First-principles data

formula  space group  case  theory  remark  result
monoclinic Sr3Ca3GeO8  C2/m, No. 12  (001) in-plane biaxial strain of -1.5%  r2SCAN meta-GGA  -  E(ε) − E(0) 5.347 meV/atom; average in-plane stress (tensile positive) -3.863 GPa
rhombohedral cesium sodium bismuth bromide (CsNa2BiBr6)  R3, No. 146  (0001) in-plane biaxial strain of +1.2%  r2SCAN meta-GGA  -  E(ε) − E(0) 0.768 meV/atom; average in-plane stress (tensile positive) 0.284 GPa
tetragonal copper indium aluminum selenide (Cu2InAlSe4)  I-4, No. 82  +1.5% (001) biaxial strain, out-of-plane dimension fixed  SevenNet-l3i5+D3(BJ) (machine-learned potential)  -  E(ε) − E(0) 4.491 meV/atom; average in-plane stress (tensile positive) 2.028 GPa
orthorhombic rubidium potassium aluminum fluoride (RbKAlF5)  Pmmm, No. 47  [010], [100] shear strain component = +4.5%  vdW-DF3-opt2  -  E(ε) − E(0) 1.656 meV/atom; shear stress 0.699 GPa
rhombohedral lead tin oxide (Pb3SnO6)  R-3, No. 148  ε = +2% along [11-20], all other strain components zero  DFT-LDA  -  E(ε) − E(0) 3.437 meV/atom; uniaxial tensile stress (negative in compression) 3.897 GPa
orthorhombic Zn3Se2Te  Imm2, No. 44  (001) in-plane biaxial strain of -1.5%  SevenNet-l3i5+D3(BJ) (machine-learned potential)  -  E(ε) − E(0) 1.731 meV/atom; average in-plane stress (tensile positive) -0.774 GPa
In2AlP2As  I-4m2  -1.6% biaxial strain in the (001) plane  GFN1-xTB (tight binding)  -  E(ε) − E(0) 2.872 meV/atom; average in-plane stress (tensile positive) -1.178 GPa
wurtzite BeS  -  +1.5% (11-20) biaxial strain, out-of-plane dimension fixed  DFT (PBEsol)  -  E(ε) − E(0) 4.290 meV/atom; average in-plane stress (tensile positive) 3.469 GPa
monoclinic BiSeBr  P21/m, No. 11  [010], [100] shear strain component = +3.38%  DFT-LDA  -  E(ε) − E(0) 0.786 meV/atom; shear stress 0.244 GPa
CuAlTe2  I-42d  +1.5% biaxial strain in the (100) plane  MACE-MPA-0+D3(BJ) (machine-learned potential)  -  E(ε) − E(0) 2.371 meV/atom; average in-plane stress (tensile positive) 0.920 GPa
NaCl-type CdS  -  (110) in-plane biaxial strain of -1%  rVV10  -  E(ε) − E(0) 1.679 meV/atom; average in-plane stress (tensile positive) -1.288 GPa
fcc Au  -  +1.5% strain applied along the [111] axis  DFT (PBEsol)  doubtful  E(ε) − E(0) 0.566 meV/atom
rhombohedral GaBAs2  R3m, No. 160  (10-10) in-plane biaxial strain of +1%  r2SCAN meta-GGA  -  E(ε) − E(0) 2.484 meV/atom; average in-plane stress (tensile positive) 2.189 GPa
trigonal Hf2TaSe3Te3  P3m1, No. 156  -4.5% (0001) biaxial strain, out-of-plane dimension fixed  optB88-vdW  -  E(ε) − E(0) 47.49 meV/atom; average in-plane stress (tensile positive) -6.678 GPa
perovskite BiInO3  Pna21, No. 33  +1.5% (010) biaxial strain, out-of-plane dimension fixed  DFT (PBEsol)  -  E(ε) − E(0) 4.429 meV/atom; average in-plane stress (tensile positive) 3.291 GPa
monoclinic Ag2CdSiSSe3  Cm, No. 8  (001) in-plane biaxial strain of -1%  r2SCAN meta-GGA  -  E(ε) − E(0) 0.850 meV/atom; average in-plane stress (tensile positive) -0.551 GPa
monoclinic GeSi2C3  Cm, No. 8  +2% (001) biaxial strain, out-of-plane dimension fixed  PET-OMat-S (machine-learned potential)  -  E(ε) − E(0) 12.79 meV/atom; average in-plane stress (tensile positive) 8.505 GPa
orthorhombic scandium selenide (Sc2Se3)  Immm, No. 71  ε = +1% along [010], all other strain components zero  PET-OMat-S (machine-learned potential)  -  E(ε) − E(0) 1.024 meV/atom; uniaxial tensile stress (negative in compression) 1.309 GPa
wurtzite InAs  P63mc  +2% uniaxial strain along [11-20]  r2SCAN+D3(BJ)-ATM+SOC  -  E(ε) − E(0) 2.659 meV/atom; uniaxial tensile stress (negative in compression) 1.496 GPa
MgHfN2  R-3m  -1.5% uniaxial strain along [0001]  DFT-LDA  -  E(ε) − E(0) 2.784 meV/atom; uniaxial tensile stress (negative in compression) -5.490 GPa
tetragonal MgLi2SiTe4  I-42m, No. 121  +2% strain applied along the [100] axis  r2SCAN meta-GGA  -  E(ε) − E(0) 0.892 meV/atom; uniaxial tensile stress (negative in compression) 0.483 GPa
alpha-PbO2-type TiO2  -  +2.4% strain applied along the [010] axis  mBEEF  -  E(ε) − E(0) 3.786 meV/atom; uniaxial tensile stress (negative in compression) 5.040 GPa
hexagonal Sc2AsTe  P63/mmc, No. 194  -3% (0001) biaxial strain, out-of-plane dimension fixed  PET-OMat-S (machine-learned potential)  -  E(ε) − E(0) 21.70 meV/atom; average in-plane stress (tensile positive) -5.355 GPa
tetragonal magnesium zinc oxide (Mg2ZnO3)  P4/nmm, No. 129  +1.5% strain applied along the [100] axis  PET-OMat-S (machine-learned potential)  -  E(ε) − E(0) 1.594 meV/atom; uniaxial tensile stress (negative in compression) 3.475 GPa
chalcopyrite CdSnAs2  -  (100) in-plane biaxial strain of -1%  r2SCAN+rVV10  -  E(ε) − E(0) 1.268 meV/atom; average in-plane stress (tensile positive) -0.730 GPa
cubic ordered Ge0.5Si2.5N4  F-43m, No. 216  -1.6% strain applied along the [111] axis  GFN1-xTB (tight binding)  -  E(ε) − E(0) 3.387 meV/atom; uniaxial tensile stress (negative in compression) -7.379 GPa
BeTe  F-43m  +1.12% shear strain between [110] and [001]  DFT (PBEsol)  -  E(ε) − E(0) 0.433 meV/atom; shear stress 0.563 GPa
brownmillerite Sr2In2O5  -  (100) in-plane biaxial strain of -2.4%  DFT (PBEsol)  -  E(ε) − E(0) 9.333 meV/atom; average in-plane stress (tensile positive) -4.069 GPa
trigonal Cd3ZnS3Te  P3m1, No. 156  (0001) in-plane biaxial strain of -3%  BEEF-vdW  -  E(ε) − E(0) 13.48 meV/atom; average in-plane stress (tensile positive) -2.512 GPa
B2 RuAl  -  (110) in-plane biaxial strain of +0.5%  PET-MAD-S 1.6 (machine-learned potential)  -  E(ε) − E(0) 0.795 meV/atom; average in-plane stress (tensile positive) 1.892 GPa
Mn2CoZn  P4mm  +0.75% biaxial strain in the (100) plane  PET-OMat-S (machine-learned potential)  -  E(ε) − E(0) -0.833 meV/atom; average in-plane stress (tensile positive) 0.664 GPa
Ag2Sc2S3Se  C2  +2% biaxial strain in the (001) plane  DFT (PBEsol)  -  E(ε) − E(0) 2.514 meV/atom; average in-plane stress (tensile positive) 0.851 GPa